First-principles data

Be2Si2As3P (space group C2, #5), Li substituting for Be | HSE | (0/-1) thermodynamic transition level above the valence band edge 0.05 eV | (0/-1) thermodynamic transition level below the conduction band edge 1.56 eV
Na3BP2 (space group P21/c, #14), Si substituting for B | DD-RSH-CAM | (+1/0) thermodynamic transition level above the valence band edge 1.35 eV | (+1/0) thermodynamic transition level below the conduction band edge 1.92 eV | (0/-1) thermodynamic transition level above the valence band edge 1.90 eV | (0/-1) thermodynamic transition level below the conduction band edge 1.37 eV | (-1/-2) thermodynamic transition level above the valence band edge 3.15 eV | (-1/-2) thermodynamic transition level below the conduction band edge 0.12 eV
barium triselenide (space group P-421m, #113), Br substituting for Se, Wyckoff position 4e at (0.19, 0.69, 0.48) | r2SCAN+rVV10 with HSE06 band edges | (+1/0) thermodynamic transition level above the valence band edge 0.78 eV | (+1/0) thermodynamic transition level below the conduction band edge 1.13 eV | (0/-1) thermodynamic transition level above the valence band edge 1.19 eV | (0/-1) thermodynamic transition level below the conduction band edge 0.73 eV
TiGeO4 (space group P21/c, #14), N substituting for O, Wyckoff position 4e at (0.35, 0.7, 0.66) | r2SCAN with HSE06 band edges | (+1/0) thermodynamic transition level above the valence band edge 0.21 eV | (+1/0) thermodynamic transition level below the conduction band edge 3.01 eV | (0/-1) thermodynamic transition level above the valence band edge 1.73 eV | (0/-1) thermodynamic transition level below the conduction band edge 1.49 eV
Ba2YAlSe5 (space group P-1), Ba vacancy, site 2i at 0.13 0.48 0.29 | r2SCAN+rVV10 with HSE06 band edges (remark: further charges may be stable) | (+3/+2) thermodynamic transition level above the valence band edge 0.10 eV | (+3/+2) thermodynamic transition level below the conduction band edge 2.44 eV | (+2/-1) thermodynamic transition level above the valence band edge 0.34 eV | (+2/-1) thermodynamic transition level below the conduction band edge 2.19 eV | (-1/-2) thermodynamic transition level above the valence band edge 0.84 eV | (-1/-2) thermodynamic transition level below the conduction band edge 1.70 eV
palladium diphosphide (space group C2/c, #15), P vacancy | r2SCAN with HSE06 band edges (remark: further charges may be stable) | (0/-1) thermodynamic transition level above the valence band edge 0.33 eV | (0/-1) thermodynamic transition level below the conduction band edge 0.67 eV
Sr6Al7O16F (space group I-42d), interstitial F | r2SCAN with HSE06 band edges (remark: further charges may be stable) | (0/-1) thermodynamic transition level above the valence band edge 1.73 eV | (0/-1) thermodynamic transition level below the conduction band edge 3.53 eV
IGZO (space group P2/m, #10), complex of N substituting for O and a Zn-on-Ga antisite, compositionally ordered alloy | r²SCAN (remark: the host may rearrange around N_O–Zn_Ga(+2)) | (+2/-1) thermodynamic transition level above the valence band edge 0.54 eV
BeZnSi2P4 (space group I-4), Ni on Zn's site | HSE | (+1/0) thermodynamic transition level above the valence band edge 0.06 eV | (+1/0) thermodynamic transition level below the conduction band edge 1.91 eV | (0/-1) thermodynamic transition level above the valence band edge 1.17 eV | (0/-1) thermodynamic transition level below the conduction band edge 0.80 eV
MgCdZn2Te4 (space group I-42m, #121), Te vacancy | r2SCAN+rVV10 with HSE06 band edges | (+2/0) thermodynamic transition level above the valence band edge 0.86 eV | (+2/0) thermodynamic transition level below the conduction band edge 1.38 eV | (0/-2) thermodynamic transition level above the valence band edge 1.84 eV | (0/-2) thermodynamic transition level below the conduction band edge 0.40 eV
X2-Lu2SiO5 (space group C2/c), Zr on Lu's site, site 8f at 0.14 0.12 0.84 | HSE | (+1/0) thermodynamic transition level above the valence band edge 5.36 eV | (+1/0) thermodynamic transition level below the conduction band edge 0.89 eV | (0/-1) thermodynamic transition level above the valence band edge 6.19 eV | (0/-1) thermodynamic transition level below the conduction band edge 0.06 eV
α-magnesium pyrovanadate, Mo substituting for vanadium, Wyckoff position 4e at (0.36, 0.74, 0.03) | r2SCAN with HSE06 band edges (remark: further charges may be stable) | (+1/0) thermodynamic transition level above the valence band edge 3.63 eV | (+1/0) thermodynamic transition level below the conduction band edge 1.15 eV
polar orthorhombic hafnia (space group Pca21, #29), Li at an interstitial site | r2SCAN with HSE06 band edges (remark: further charges may be stable) | (+1/0) thermodynamic transition level above the valence band edge 5.19 eV | (+1/0) thermodynamic transition level below the conduction band edge 0.89 eV
K6Si2O7 (space group P21/c, #14), O vacancy, Wyckoff position 4e at (0.43, 0.66, 0.63) | r2SCAN with HSE06 band edges (remark: further charges may be stable) | (+2/0) thermodynamic transition level above the valence band edge 2.94 eV | (+2/0) thermodynamic transition level below the conduction band edge 2.31 eV
CuGaTeS (space group Cc, #9), Cu vacancy | r2SCAN with HSE06 band edges | (0/-1) thermodynamic transition level above the valence band edge 0.04 eV | (0/-1) thermodynamic transition level below the conduction band edge 1.59 eV
ordered Sr0.75Ca0.25O (space group Cmmm, #65), Tb substituting for Ca | r2SCAN with HSE06 band edges (remark: 4f levels left out) | (+1/0) thermodynamic transition level above the valence band edge 4.79 eV | (+1/0) thermodynamic transition level below the conduction band edge 0.02 eV
lithium hexafluorotantalate (space group R-3, #148), F vacancy | r2SCAN with HSE06 band edges | (+1/0) thermodynamic transition level above the valence band edge 6.75 eV | (+1/0) thermodynamic transition level below the conduction band edge 1.87 eV
TbSF (space group P4/nmm), interstitial H | r2SCAN with HSE06 band edges (remark: 4f levels left out) | (+1/0) thermodynamic transition level above the valence band edge 2.15 eV | (+1/0) thermodynamic transition level below the conduction band edge 0.02 eV
Ba2ZnBi2 (space group Ibam, #72), Li substituting for Zn | DD-RSH-CAM | (0/-1) thermodynamic transition level above the valence band edge 0.01 eV | (0/-1) thermodynamic transition level below the conduction band edge 0.57 eV
Y(CN2)F (space group P21/m), Zr on Y's site | r2SCAN with HSE06 band edges | (+1/0) thermodynamic transition level above the valence band edge 3.25 eV | (+1/0) thermodynamic transition level below the conduction band edge 1.30 eV | (0/-1) thermodynamic transition level above the valence band edge 4.41 eV | (0/-1) thermodynamic transition level below the conduction band edge 0.15 eV
PdSe (space group P42/mbc), Pd vacancy, site 8h at 0.23 0.36 0 | HSE (remark: further charges may be stable) | (-1/-2) thermodynamic transition level above the valence band edge 0.72 eV | (-1/-2) thermodynamic transition level below the conduction band edge 0.20 eV
lanthanum sesquisulfide (space group Pnma, #62), O substituting for S, Wyckoff 4c, x = 0.01, y = 0.25, z = 0.39 | DD-RSH-CAM | (+1/0) thermodynamic transition level above the valence band edge 0.36 eV | (+1/0) thermodynamic transition level below the conduction band edge 1.55 eV
zinc oxide (space group P63mc, #186), Cu substituting for Zn, on the 2b lattice site, (x, y, z) = (1/3, 2/3, 0.83) | HSE | (+1/0) thermodynamic transition level above the valence band edge 0.09 eV | (+1/0) thermodynamic transition level below the conduction band edge 2.35 eV
strontium dialuminate (space group C2/c, #15), N substituting for O, Wyckoff position 8f (0.19, 0.45, 0.1) | r2SCAN with HSE06 band edges | (0/-1) thermodynamic transition level above the valence band edge 2.21 eV | (0/-1) thermodynamic transition level below the conduction band edge 3.33 eV